Calculated properties

With HSE06 hybrid DFT, we obtain for wurtzite Al0.75Sc0.25N in which Zn replaces 18.8% of the cations and 6.25% of the N sites are left vacant for charge compensation (cell and ions relaxed to zero stress, single Al27Sc12Zn9N45 SQS cell) a static relative permittivity εr normal to c at constant strain of 8.97 and a low-frequency dielectric constant for E ∥ c, clamped cell of 12.64.